Calculated properties

- Au3Ag4Cu2Sn3 in P3m1: r2SCAN+D3(BJ) DOS within ~0.4 eV of E_F 0.324 states/eV per atom